Crystal	Space group	Method	Remark	Formation energy [eV/atom]
HgAl4As4Se	R3m, rhombohedral	DFT-PBEsol	-	-0.40
V2CuC	R-3m, rhombohedral	DFT-PBEsol	-	-0.28
SnZnTe2	P3m1	DFT (r2SCAN)	doubtful: it includes the strain energy of another functional's geometry	-0.30
Ca4Mg2SSe5	C2/m, monoclinic	WC	doubtful: it includes the strain energy of another functional's geometry	-1.80
K2NiF4-type Rb2ZnF4	-	AM05	-	-2.71
BaSr2InO	P4/mmm, tetragonal	DFT-PBEsol	-	-1.31
CaTiIr2	P4/mmm, tetragonal	DFT (LDA)	-	-0.65
Ti2Pt2GeSi	P-4m2, tetragonal	DFT-PBEsol	-	-0.94
PtSiS	Pca21	SevenNet-0+D3(BJ) (machine-learned potential)	-	-0.82
YIrAl2	Cmcm, orthorhombic	PET-OMat-S (machine-learned potential)	-	-0.86
LuTlS2	R-3m, rhombohedral	hybrid DFT (HSE06)	doubtful: it includes the strain energy of another functional's geometry	-1.60
Hf2PtNiGe2	P-4m2	MS2	doubtful: it includes the strain energy of another functional's geometry	-0.85